Calculated properties

amorphous HfO2 film on amorphous InGaZn4O7, O atom (bonded to 2 Zn at 2.02 to 2.04 Å and 2 Hf at 2.11 to 2.20 Å; 0.6 Å into the amorphous InGaZn4O7 from the interface) in a stack by HSE06 ΔSCF (remark: atoms' shifts narrowly missed their lab check; one small model of the interface) -> core-level O 1s binding-energy shift (relative to the mean line inside the amorphous InGaZn4O7) -0.13 eV
monoclinic HfO2(001) on amorphous SiO2, O atom (bonded to 1 Si at 1.64 Å and 2 Hf at 2.15 to 2.19 Å; 2.4 Å from the defect's centre; 0.2 Å into the amorphous SiO2 from the interface) at an O vacancy (charge -1; spin moment 1 μB; 0.5 Å into the monoclinic HfO2 from the interface) in a stack by HSE06 ΔSCF (remark: atoms' shifts narrowly missed their lab check; one small model of the interface; the mean of any spin-split line) -> core-level O 1s binding-energy shift (relative to the same atom without the defect) -0.49 eV
amorphous InGaZnO4 generated with a cooling rate of 270 K/ps, O atom (of a hydroxyl; neighbours Zn at 2.09 Å (which has 4 O), In at 2.28 Å (6 O), In at 2.52 Å (6 O); H at 0.977 Å; 0.98 Å from the defect) at interstitial H (charge +1; as a hydroxyl; nearest metals Zn at 2.4 Å, Zn at 2.6 Å, In at 2.7 Å, Ga at 3.0 Å and In at 3.0 Å) by r2SCAN ΔSCF (remark: a learned potential made the glass; includes a lasting rearrangement of the glass; without the cell's charged background, about 0.2 eV higher per unit of positive charge) -> core-level O 1s binding-energy shift (relative to its element's mean in the defect-free film) 0.84 eV
bare, unpassivated (001) surface of the C54 polymorph of TiSi2, O atom (bonded to C, and to Si and Ti of the surface) of intact adsorbed acetic acid, surface coverage 0.64 nm⁻² by PBEsol ΔSCF on r2SCAN+rVV10 geometries (remark: not checked against measurements; the thin slab distorts; the surface is metastable, as it has a lower form) -> core-level O 1s binding-energy shift (relative to O bonded to C in gaseous AcOH, after adding the adsorbate-free surface's work function) -2.24 eV
(101) face of alpha-cristobalite SiO2 with 2.4 O-bound trimethylsilyl groups and 2.4 OH groups per square nanometre, O atom (in C4H8O; bonded to C, and to Si of the surface) of reacted butanal (turned into C5H11O (with CH3 from the slab, on Si)), surface coverage 0.61 nm⁻² by HSE06 ΔSCF on r2SCAN+rVV10 geometries (remark: not checked against measurements; one of several forms of this termination; other products may be lower) -> core-level O 1s binding-energy shift (relative to O bonded to C in gaseous butanal) -1.75 eV
bare Ru(0001), O atom (in C5H7O2; bonded to C, and to Ru of the surface; O-C 1.31 Å, O-surface Ru 2.03 Å) of the adsorbed product of the step Cu(acac)2 → Cu(acac)* + acac*, coverage 0.99 per nm² by RPBE ΔSCF on r2SCAN+rVV10 geometries (remark: not checked against measurements; the product may have lower forms) -> core-level O 1s binding-energy shift (relative to O bonded to 2 H in gaseous H2O, after adding the adsorbate-free surface's work function) -4.50 eV
amorphous HfO2 on amorphous In3GaZn2O8, O atom (bonded to 2 Zn at 1.90 to 2.15 Å, 1 Ga at 2.04 Å and 1 In at 2.07 Å; 6.4 Å into the amorphous In3GaZn2O8 from the interface) in a stack by PBEsol ΔSCF on HSE06 geometries (remark: atoms' shifts narrowly missed their lab check; one small model of the interface) -> core-level O 1s binding-energy shift (relative to the mean line inside the amorphous In3GaZn2O8) -0.33 eV, initial-state part of the O 1s shift (relative to the mean line inside the amorphous In3GaZn2O8) -0.28 eV, final-state (screening) part of the O 1s shift (relative to the mean line inside the amorphous In3GaZn2O8) -0.05 eV
amorphous SiO2 film on a β-Ga2O3(010) substrate, O atom (bonded to 3 Ga at 1.83 to 1.93 Å; 2.2 Å into the β-Ga2O3 from the interface) in a stack by PBEsol ΔSCF on HSE06 geometries (remark: atoms' shifts narrowly missed their lab check; one small model of the interface) -> core-level O 1s binding-energy shift (relative to the mean line inside the β-Ga2O3) 0.00 eV, initial-state part of the O 1s shift (relative to the mean line inside the β-Ga2O3) -0.17 eV, final-state (screening) part of the O 1s shift (relative to the mean line inside the β-Ga2O3) 0.17 eV
amorphous Al2O3 on β-Ga2O3(-201), O atom (bonded to 3 Al at 1.74 to 1.93 Å; 2.8 Å from the defect's centre; 3.5 Å into the amorphous Al2O3 from the interface) at an O vacancy (charge 0; 5.4 Å into the amorphous Al2O3 from the interface) in a stack by PBEsol ΔSCF on HSE06 geometries (remark: atoms' shifts narrowly missed their lab check; one small model of the interface; the glass has partly ordered) -> core-level O 1s binding-energy shift (relative to the same atom without the defect) -0.25 eV, initial-state part of the O 1s shift (relative to the same atom without the defect) -0.07 eV, final-state (screening) part of the O 1s shift (relative to the same atom without the defect) -0.18 eV
TiN(111), with a full layer of O in the places of the next N, and H on one O in three, O atom (in CH3O3S, which has no bond to the surface; bonded to S; accepting an H bond from O; one of 3 alike) of reacted MeSO3H (split into CH3O3S (with no bond to the surface) and H (on O)), coverage 1.08 per nm² by r2SCAN ΔSCF on r2SCAN+rVV10 geometries (remark: not checked against measurements; an idealized termination; other products may be lower; the hole is probably overscreened in this small cell) -> core-level O 1s binding-energy shift (relative to O bonded to S in gaseous MeSO3H, after adding the adsorbate-free surface's work function) -3.01 eV, final-state (screening) part of the O 1s shift (relative to O bonded to S in gaseous MeSO3H, after adding the adsorbate-free surface's work function) -1.70 eV
amorphous In-Ga mixed oxide with a molar In-to-Ga ratio of 3:1, O atom (neighbours Ga at 1.80 Å (which has 4 O), In at 2.16 Å (6 O), In at 2.18 Å (5 O); 2.98 Å from the defect) at an O vacancy (charge +2; the missing O was bonded to 2 In and 1 Ga; nearest metals In at 2.5 Å, In at 2.6 Å, Ga at 2.9 Å, Ga at 3.1 Å and In at 3.5 Å) by LAK ΔSCF on r2SCAN geometries (remark: not checked against measurements; a learned potential made the glass; without the cell's charged background, about 0.2 eV higher per unit of positive charge) -> core-level O 1s binding-energy shift (relative to its element's mean in the defect-free film) -0.09 eV
c-Si, indium-oxygen pair (In_{Si}–O_{i}), charge +1, atom: O with 2 Si at 1.64 to 1.68 Å, part of the defect by PBEsol ΔSCF on r2SCAN geometries (remark: such values missed their lab check; one k-point can split like atoms by about 0.3 eV; less sure, as charge may have moved towards the hole) -> core-level O 1s binding-energy shift (relative to interstitial O at charge 0) 0.66 eV
Si(110)/SiO2/HfO2 stack, O atom (bonded to 2 Si at 1.60 to 1.69 Å with an angle of 140°; 3.3 Å from the defect's centre; 0.7 Å into the amorphous SiO2 from the Si/SiO2 interface at the channel's upper face) at a Si dangling bond (backed by three Si, a centre of the Pb family) (charge -1; 0.4 Å into the Si from the Si/SiO2 interface at the channel's upper face) in a stack by HSE06 ΔSCF (remark: atoms' shifts narrowly missed their lab check; one small model of the interface) -> core-level O 1s binding-energy shift (relative to the mean line inside the amorphous SiO2 on the channel's upper face without the defect) -0.90 eV
NH2- and NH-covered beta-phase Si3N4(0001) (6.0 and 6.0 per nm², respectively), O atom (bonded to N and Si of the surface) of reacted atomic O (turned into H2NO (with NH2 from the slab, on Si)), surface coverage 0.67 nm⁻² by HSE06 ΔSCF on r2SCAN+rVV10 geometries (remark: not checked against measurements; other products may be lower) -> core-level O 1s binding-energy shift (relative to O bonded to 2 H in gaseous H2O) -3.53 eV
amorphous mixed oxide of indium, gallium and zinc in the atomic proportions 10:1:1, O atom (neighbours In at 2.07 Å (which has 5 O), In at 2.14 Å (6 O), In at 2.15 Å (5 O), In at 2.19 Å (6 O)), defect-free, melt-quenched sample 1 by HSE06 ΔSCF on r2SCAN geometries (remark: not checked against measurements; a learned potential made the glass) -> core-level O 1s binding-energy shift (relative to its element's mean in the defect-free film) -0.07 eV
bare Mo(110) slab, O atom (bonded to H and C, and to Mo of the surface) of intact adsorbed tBuCOOH, surface coverage 0.89 nm⁻² by RPBE ΔSCF on r2SCAN+rVV10 geometries (remark: not checked against measurements) -> core-level O 1s binding-energy shift (relative to O bonded to H and C in gaseous tBuCOOH, after adding the adsorbate-free surface's work function) -1.85 eV
TiN(001)/m-HfO2(010)/TiN(001) (+7.5 O/nm²), O atom (bonded to 1 Ti at 1.95 Å and 2 Hf at 2.13 to 2.17 Å; 1.6 Å from the defect's centre; 1.9 Å into the monoclinic HfO2(010) from the electrode's outer plane) at an O vacancy (2.1 Å into the monoclinic HfO2(010) from the electrode's outer plane) in a stack by LAK ΔSCF on r2SCAN geometries (remark: atoms' shifts narrowly missed their lab check; one small model of the interface; includes a wider rearrangement of the stack; the shift's zero is unsure by a few tenths of an eV) -> core-level O 1s binding-energy shift (relative to the mean line 3 to 5.5 Å from the metal in the monoclinic HfO2(010) without the defect) -0.05 eV
amorphous mixed oxide of indium, gallium and zinc in the atomic proportions 3:1:2, O atom (neighbours Zn at 1.90 Å (which has 4 O), In at 2.15 Å (5 O), In at 2.17 Å (6 O), In at 2.35 Å (6 O)), defect-free, melt-quenched sample 3 by r2SCAN ΔSCF (remark: not checked against measurements; a learned potential made the glass) -> core-level O 1s binding-energy shift (relative to its element's mean in the defect-free film) 0.52 eV
bixbyite In2O3 [Ia-3, cubic], tungsten-oxygen pair (W_{In}–O_{i}), charge +1, on the In site with 6 O at 2.13 to 2.23 Å, atom: O with 1 W at 1.84 Å, 2 In at 2.20 to 2.32 Å and 2 O at 2.32 to 2.39 Å, part of the defect by r2SCAN ΔSCF (remark: such values missed their lab check) -> core-level O 1s binding-energy shift (relative to the perfect crystal) 0.31 eV, initial-state part of the O 1s shift (relative to the perfect crystal) 0.45 eV, final-state (screening) part of the O 1s shift (relative to the perfect crystal) -0.14 eV
crystalline Si(001) with a nitrided SiO2 overlayer, O atom (bonded to 2 Si at 1.62 Å with an angle of 149°; 5.3 Å into the amorphous SiO2 from the interface) in a stack by HSE06 ΔSCF (remark: atoms' shifts narrowly missed their lab check; one small model of the interface) -> core-level O 1s binding-energy shift (relative to the mean line inside the amorphous SiO2) 0.15 eV
amorphous Al2O3 film on amorphous InGaZnO4, O atom (bonded to 2 Al at 1.70 to 1.75 Å and 1 In at 2.15 Å; 0.5 Å into the amorphous InGaZnO4 from the interface) in a stack by HSE06 ΔSCF (remark: atoms' shifts narrowly missed their lab check; one small model of the interface) -> core-level O 1s binding-energy shift (relative to the mean line inside the amorphous InGaZnO4) -0.15 eV
amorphous mixed oxide of indium, gallium and zinc in the atomic proportions 1:1:4, O atom (neighbours Zn at 1.95 Å (which has 3 O), Zn at 1.95 Å (4 O), In at 2.17 Å (5 O), In at 2.29 Å (5 O); 3.07 Å from the defect) at an O vacancy holding one H (charge +1; as H on metal; the missing O was bonded to 4 Zn; nearest metals Zn at 1.9 Å, Zn at 2.1 Å, Zn at 2.4 Å, Zn at 2.8 Å and Zn at 2.9 Å) by LAK ΔSCF on r2SCAN geometries (remark: not checked against measurements; a learned potential made the glass; without the cell's charged background, about 0.2 eV higher per unit of positive charge) -> core-level O 1s binding-energy shift (relative to its element's mean in the defect-free film) 0.76 eV
GeO2/Ge(001) (model 2), O atom (bonded to 1 H at 0.97 Å and 1 Ge at 1.73 Å with an angle of 110°; 4.0 Å into the amorphous GeO2 from the interface) in a stack by r2SCAN ΔSCF on HSE06 geometries (remark: atoms' shifts narrowly missed their lab check; one small model of the interface) -> core-level O 1s binding-energy shift (relative to the mean line inside the amorphous GeO2) -0.02 eV
amorphous In-Ga-Zn oxide (In:Ga:Zn = 5:1:6), O atom (of a hydroxyl; neighbours Zn at 2.15 Å (which has 5 O), Zn at 2.20 Å (5 O), In at 2.25 Å (5 O), In at 2.61 Å (6 O); H at 0.998 Å; 1.0 Å from the defect) at interstitial H (charge -1; as a hydroxyl; nearest metals Zn at 2.3 Å, Zn at 2.3 Å, Zn at 2.5 Å, In at 2.6 Å and Ga at 2.7 Å) by LAK ΔSCF on r2SCAN geometries (remark: a learned potential made the glass; it may ionize in a larger cell; metals trap two of the electrons, and in HSE06 such forms are almost never as stable as charge +1; includes a lasting rearrangement of the glass; without the cell's charged background, about 0.2 eV higher per unit of positive charge) -> core-level O 1s binding-energy shift (relative to its element's mean in the defect-free film) 1.08 eV
α-Al2O3 (0001) (hydroxylated, bridging OH: 15.3 nm⁻²), O atom (bonded to Mo; accepting an H bond from O) of intact adsorbed MoOCl4, surface coverage 0.73 nm⁻² by PBEsol ΔSCF on r2SCAN+rVV10 geometries (remark: not checked against measurements; a bond of the surface opens; less sure, as electrons probably drifted into a level that the hole pulls down) -> core-level O 1s binding-energy shift (relative to O bonded to Mo in gaseous MoOCl4) -3.41 eV
amorphous mixed oxide of indium, gallium and zinc in the atomic proportions 4:1:1, O atom (neighbours Zn at 1.93 Å (which has 4 O), Zn at 1.94 Å (4 O), In at 2.08 Å (5 O), In at 2.37 Å (6 O)), defect-free, melt-quenched sample 1 by HSE06 ΔSCF on r2SCAN geometries (remark: not checked against measurements; a learned potential made the glass) -> core-level O 1s binding-energy shift (relative to its element's mean in the defect-free film) 0.17 eV
fluorinated monoclinic HfO2(-111) surface (18.3 F/nm²), O atom (bonded to Mo, and to Hf of the surface) of intact adsorbed MoO2Cl2, surface coverage 0.76 nm⁻² by HSE06 ΔSCF on r2SCAN+rVV10 geometries (remark: not checked against measurements; the surface is metastable, as it has a lower form; a bond of the surface opens) -> core-level O 1s binding-energy shift (relative to O bonded to Mo in gaseous MoO2Cl2) -0.21 eV
orthorhombic-phase (100) Hf0.5Zr0.5O2 on top of a-SiO2, O atom (bonded to 1 Si at 1.69 Å, 1 Zr at 2.09 Å and 1 Hf at 2.10 Å; 0.1 Å into the orthorhombic Hf0.5Zr0.5O2 from the interface) in a stack by r2SCAN ΔSCF on HSE06 geometries (remark: atoms' shifts narrowly missed their lab check; one small model of the interface; the alloy is an ordered stand-in) -> core-level O 1s binding-energy shift (relative to the mean line inside the orthorhombic Hf0.5Zr0.5O2) 0.75 eV
SiO2 on 4H-SiC(0001) and (000-1), O atom (bonded to 2 Si at 1.62 to 1.63 Å with an angle of 145°; 3.5 Å from the defect's centre; 3.8 Å into the amorphous SiO2 from the interface at the Si face (0001) of 4H-SiC) at a Si dangling bond (backed by three O) (charge -1; 4.7 Å into the amorphous SiO2 from the interface at the Si face (0001) of 4H-SiC) in a stack by PBEsol ΔSCF on HSE06 geometries (remark: atoms' shifts narrowly missed their lab check; one small model of the interface) -> core-level O 1s binding-energy shift (relative to the same atom without the defect) -0.91 eV, initial-state part of the O 1s shift (relative to the same atom without the defect) -0.88 eV, final-state (screening) part of the O 1s shift (relative to the same atom without the defect) -0.03 eV
amorphous Ga-Zn oxide (Ga:Zn = 1:5), O atom (neighbours Zn at 1.87 Å (which has 4 O), Zn at 1.88 Å (3 O), Zn at 1.94 Å (4 O); 2.78 Å from the defect) at interstitial H (charge -1; as H on metal; nearest metals Zn at 1.6 Å, Zn at 1.8 Å, Zn at 1.9 Å, Zn at 3.3 Å and Zn at 3.4 Å) by LAK ΔSCF on r2SCAN geometries (remark: not checked against measurements; a learned potential made the glass; usually not the lowest form at this charge; without the cell's charged background, about 0.2 eV higher per unit of positive charge) -> core-level O 1s binding-energy shift (relative to its element's mean in the defect-free film) -0.52 eV
amorphous In-Ga-Zn oxide (In:Ga:Zn = 2:2:1), O atom (of a hydroxyl; neighbours Zn at 1.91 Å (which has 4 O), Ga at 1.98 Å (5 O), Zn at 2.46 Å (5 O); H at 0.995 Å; 1.0 Å from the defect) at interstitial H (charge -1; as a hydroxyl; nearest metals Zn at 2.3 Å, Zn at 2.4 Å, Ga at 2.7 Å, Zn at 2.7 Å and Ga at 2.7 Å) by r2SCAN ΔSCF (remark: a learned potential made the glass; the structure isn't a minimum in HSE06; metals trap two of the electrons, and in HSE06 such forms are almost never as stable as charge +1; without the cell's charged background, about 0.2 eV higher per unit of positive charge) -> core-level O 1s binding-energy shift (relative to its element's mean in the defect-free film) 0.55 eV
(001)Si/Si4O5N2 structure, O atom (bonded to 2 Si at 1.62 to 1.65 Å with an angle of 166°; 3.3 Å from the defect's centre; 0.6 Å into the amorphous Si4O5N2 from the interface) at a Si dangling bond (backed by three Si, a centre of the Pb family) with added F (charge 0; 0.9 Å into the Si from the interface) in a stack by PBEsol ΔSCF on HSE06 geometries (remark: atoms' shifts narrowly missed their lab check; one small model of the interface) -> core-level O 1s binding-energy shift (relative to the same atom without the defect) -0.05 eV, initial-state part of the O 1s shift (relative to the same atom without the defect) -0.11 eV, final-state (screening) part of the O 1s shift (relative to the same atom without the defect) 0.06 eV